DFT results

compound & space group & method & result \\
\hline
MgCaO2 & R-3m, rhombohedral & r²SCAN & mean atomic volume 11.5 A^3/atom \\
In4As2NP & Cm & BEEF-vdW & theoretical energy gap 0.00 eV \\
LaHf2Ni & P4/mmm & HSE06 & near-Fermi-level density of states (DOS, window half-width ≈ 0.2 eV) 0.806 states/eV per atom \\
ordered W1.5Mo1.5AlC2 & P-3m1, trigonal & HSE06 & near-Fermi-level density of states (DOS, window half-width ≈ 0.4 eV) 0.572 states/eV per atom \\